DFT results

Q: What does r2SCAN+rVV10 with HSE06 band edges give for a TaC(100)/AlAs(110) stack (remark: this method failed a lab check: a barrier's change between two metals on one substrate)?
A: The electron barrier is 1.05 eV and the hole barrier is 0.93 eV.

Q: What does r2SCAN+rVV10 with HSE06 band edges give for a Pd(110)/GaAs(110) stack (remark: this method failed a lab check: a barrier's change between two metals on one substrate)?
A: The electron barrier is 0.74 eV and the hole barrier is 0.57 eV.
Experiment gives Pd on GaAs a Schottky barrier for electrons of 0.93 eV (film, 1e+16 carriers per cm³, MOCVD-grown GaAs, metal deposited in UHV, I-V) and a Schottky barrier for holes of 0.49 eV (single crystal, (100) face, 300 K, p-type, chemically etched surface, I-V).